formula & symmetry & case & functional & remark & density of states within about 0.2 eV of the Fermi energy [states/eV per atom] \\
\hline
PdIn(100) & C2/m & film thickness 6.6 Å & r²SCAN & doubtful & 0.346 \\
Ba$_{2}$O(100) & P4/nmm & film thickness 5.1 Å & HSE06 & - & 0.931 \\
IrRhZnSn & - & slab model of the (110) surface, thickness ~9 Å, Ru replacing the outermost Ir atoms & GGA-PBEsol & doubtful & 0.563 \\
TaNb2Mo3 & P4/mmm & (110) surface, 9.0 Å film & r²SCAN+SOC & - & 0.845 \\
Au$_{6}$Cu$_{5}$(001) & Immm & film thickness 5.9 Å & HSEsol & - & 0.229 \\
PdAuIn$_{2}$(110) & Fm$\bar{3}$m & film thickness 11.7 Å & r²SCAN & doubtful & 0.301 \\
PtZn$_{3}$(100) & Pmmn & film thickness 8.7 Å & HSE06 & - & 0.276 \\
WNi$_{3}$Zn$_{2}$ & P4/mmm & - & vdW-DF-cx & - & 0.562 \\
CaZr$_{4}$Zn$_{5}$(101) & P4/mmm & film thickness 9.9 Å & OFR2 & - & 0.894 \\
Ba$_{2}$Pt$_{2}$Al & R$\bar{3}$m & - & OFR2 & - & 0.703 \\
HfTa$_{3}$C$_{2}$As$_{2}$(11$\bar{2}$0) & P3m1 & film thickness 5.0 Å & HSE06 & - & 0.416 \\
Zr$_{6}$ZnSb$_{2}$(10$\bar{1}$0) & P$\bar{6}$2m & film thickness 19.8 Å & HSE06 & - & 0.572 \\